{"formula": "gaseous Sc(vinyl)Cl2", "case": "name: dichloro(vinyl)scandium", "xc": "ωB97M-V//ωB97X-D3(BJ)", "weight of Sc-centered 3d orbitals in the rearranged anion's excess-electron orbital [%]": 60, "weight of Sc-centered 4s orbitals in the rearranged anion's excess-electron orbital [%]": 25, "fraction of the rearranged anion's excess-electron orbital lying outside the occupied free-atom shells [%]": 16, "RMS orbital radius r_rms of the additional electron in the rearranged negative ion [Å]": 1.6}